- Mn4FeRu3Ni4Ga4 (P-43m), -0.75% uniaxial strain along [111]: PBEsol+DMFT largest local d moment surviving at long times in the paramagnet 3.349 Bohr magnetons, instantaneous d-shell moment (maximum over sites) 3.554 Bohr magnetons